| crystal | symmetry | observed | theory | remark | result |
|---|---|---|---|---|---|
| GeSi3O8 | Immm | - | DFT (PBE) | - | mean electronic relative permittivity 3.684; long-wavelength refractive index (mean over directions) 1.919 |
| NaLiC2 | Imm2 | - | DFT-LDA | - | mean electronic relative permittivity 2.853; long-wavelength refractive index (mean over directions) 1.689 |
| Al2AsP | P-4m2 | - | DFT (PBE) | doubtful | mean electronic relative permittivity 8.797; long-wavelength refractive index (mean over directions) 2.966 |
| KTlTiF6 | P3m1 | - | DFT (PBE) | - | mean electronic relative permittivity 2.649; long-wavelength refractive index (mean over directions) 1.627; birefringence (extraordinary less ordinary index) -0.034 |
| YGaAl2O6 | R3 | - | DFT (PBE) | - | mean electronic relative permittivity 3.937; long-wavelength refractive index (mean over directions) 1.984; birefringence (extraordinary less ordinary index) -0.061 |
| orthorhombic InS | Pnnm | - | DFT (PBEsol) | - | mean electronic relative permittivity 10.41; long-wavelength refractive index (mean over directions) 3.227 |
| gamma-silicon nitride | - | Si3N4 (amorphous): electronic permittivity 4.2 | DFT (PBE) | - | mean electronic relative permittivity 5.306 |
| titania | P6222 | TiO2 (rutile, P42/mnm): electronic permittivity 7.37 (weighted mean over directions) | DFT (PBEsol) | - | mean electronic relative permittivity 3.663 |
| Mg2SiGeO6 | R3 | - | DFT (PBE) | - | mean electronic relative permittivity 3.409; long-wavelength refractive index (mean over directions) 1.846; birefringence (extraordinary less ordinary index) -0.082 |
| Na2MgSeS | I212121 | - | DFT (PBEsol) | - | mean electronic relative permittivity 3.736; long-wavelength refractive index (mean over directions) 1.933 |
| SnSi7C8 | Pm | - | DFT (PBE) | - | mean electronic relative permittivity 7.482; long-wavelength refractive index (mean over directions) 2.735 |
| wurtzite aluminum nitride | - | electronic permittivity 4.6, refractive index 2.15 (wurtzite, 300 K, infrared) | DFT (PBE) | - | mean electronic relative permittivity 4.542; long-wavelength refractive index (mean over directions) 2.131; birefringence (extraordinary less ordinary index) 0.052 |
| BeZnCdTe3 | Cc | - | DFT (PBEsol) | - | mean electronic relative permittivity 8.528; long-wavelength refractive index (mean over directions) 2.920 |
| potassium triselenide | Cmc21 | - | DFT (PBE) | doubtful | mean electronic relative permittivity 6.681; long-wavelength refractive index (mean over directions) 2.585 |
| Li4Br3Cl | Pm-3m | - | r2SCAN meta-GGA | - | mean electronic relative permittivity 3.115; long-wavelength refractive index (mean over directions) 1.765; birefringence (extraordinary less ordinary index) 0.000 |
| VCoSi | F-43m | - | DFT-LDA | doubtful | mean electronic relative permittivity 29.17 |